Experiment gives Ti on GaN a Schottky barrier for electrons of 0.58 eV (film, 3e+17 carriers per cm³, 298 K, n-type, flat-band barrier, as-deposited Ti) and a Schottky barrier for holes of 2.3 eV (p-type, chemically cleaned, air-exposed, SXPS). Calculations on the Ti(10$\bar{1}$0) [P6$_3$/mmc]/GaN(100) [F$\bar{4}$3m] interface with r2SCAN+rVV10 with HSE06 band edges (remark: this method failed a lab check: a barrier's change between two metals on one substrate) yield an n-type Schottky barrier of 0.570 eV and a p-type Schottky barrier of 2.43 eV.
With r2SCAN+rVV10, we obtain for a RbN$_3$(100) [I4/mcm]/SnSb$_2$Te$_4$(0001) [R$\bar{3}$m] junction a work of interfacial separation of 0.215 J m-2, a d$_{min}$ (film–substrate) of 3.42 Å and an interface dipole of -0.317 eV.